First-principles data

Within DFT (r2SCAN), Bi15V16AsO64 in I-4m2 is found to have a magnetization M of 0.0 μB per atom. Within DFT (r2SCAN), Ni3Pt4 in R3, no. 146 is found to have a bulk modulus B0 of 220 GPa. Within DFT (r2SCAN), YNi4Si in Cmmm, no. 65 is found to have a modulus of rigidity (G) of 79 GPa and an E-modulus of 204 GPa. Within DFT (r2SCAN), a ZnBeGe2N4(1 0 0) slab in Pc, no. 7 (remark: from the mean of two faces 0.6 eV apart) is found to have an ionisation energy I at the semilocal level of 6.27 eV and a semilocal electron affinity χ = E_vac − EC of 3.16 eV.